Computed values

Crystal, Space group, System, Functional, Result
MoReS2Se2, P3m1, at 4.5 GPa, DFT-r2SCAN, average DOS within approximately ±0.2 eV of the Fermi level 0.406 states/eV per atom
NbZrGe2Si8, Amm2, -, DFT-r2SCAN, cell volume per atom 17.4 A^3/atom
w-BN, P63mc, -, non-SCC DFTB (tight binding), effective mass of electrons 0.74 m₀
GaB5N5P, P3m1, +2.4% biaxial strain in the (0001) plane, DFT-PBE, calculated E_g (direct) 0.907 eV